V-Ru compound V$_2$Ru (space group P-3m1) / r²SCAN / mean atomic volume: 13.4 A^3/atom
tin mercury sulfide SnHg$_3$S$_4$ (space group P-43m), +1% equibiaxial strain in (001) / HSE / mean atomic volume: 27.9 A^3/atom
La-Ca compound LaCa$_6$ (space group R-3) / HSEsol / mean atomic volume: 41.8 A^3/atom
Ir-Cu-Ag compound IrCu$_4$Ag (space group P3m1), uniaxial strain ∥ [11-20]: +3% / r²SCAN / mean atomic volume: 13.2 A^3/atom